First-principles data

amorphous InZnO_x (In/Zn = 1/5), O atom (bonded to 4 Zn; 3.61 Å from the defect) at an O vacancy holding one H (charge +1; as H on metal; the missing O was bonded to 1 In and 4 Zn; nearest metals Zn at 1.8 Å, Zn at 2.2 Å, In at 2.2 Å, Zn at 2.6 Å and Zn at 2.7 Å)
functional: LAK on r2SCAN geometries
remark: such values missed their lab check; a learned potential made the glass
C_Q (e²qQ/h) of ¹⁷O: 3.04 MHz

In-Ga-Zn oxide (amorphous, 3:1:2 metal atomic ratio), O atom (bonded to 3 In and 1 Ga; to 2 In and 1 Ga without the defect; 2.89 Å from the defect) at an O vacancy (charge 0; the missing O was bonded to 2 In and 2 Zn; nearest metals Zn at 1.7 Å, In at 2.0 Å, Zn at 2.3 Å, In at 2.5 Å and In at 3.2 Å)
functional: HSE06 on r2SCAN geometries
remark: such values missed their lab check; a learned potential made the glass; it may ionize in a larger cell
C_Q (e²qQ/h) of ¹⁷O: 3.13 MHz

low-density non-crystalline InGaZnO₄ (mass density 5.53 g/cm³), O atom (bonded to 2 In and 1 Ga; 2.77 Å from the defect) at an O vacancy (charge +2; the missing O was bonded to 1 In and 2 Ga; nearest metals In at 2.1 Å, Ga at 2.6 Å, Ga at 2.6 Å, In at 3.3 Å and Zn at 3.4 Å)
functional: DFT (r2SCAN)
remark: such values missed their lab check; a learned potential made the glass
C_Q (e²qQ/h) of ¹⁷O: 5.71 MHz
quadrupole asymmetry parameter η: 0.43

In-Ga-Zn oxide (amorphous, 1:2:1 metal atomic ratio), O atom (neighbours Ga at 1.85 Å (which has 4 O), Ga at 1.85 Å (4 O), Ga at 2.04 Å (6 O); 2.68 Å from the defect) at an O vacancy (charge +2; the missing O was bonded to 2 In and 1 Ga; nearest metals In at 2.4 Å, Ga at 2.6 Å, Ga at 2.8 Å, In at 3.0 Å and Ga at 3.2 Å)
functional: DFT (r2SCAN)
remark: such values missed their lab check; a learned potential made the glass
C_Q (e²qQ/h) of ¹⁷O: 5.10 MHz
quadrupole asymmetry parameter η: 0.78